Computed values

tetragonal Nb2Pt3 in I4/mmm by r2SCAN -> ΔEf -0.34 eV per atom
triclinic LiAg24Ca7F48 in P1 by r2SCAN -> ΔEf -2.04 eV per atom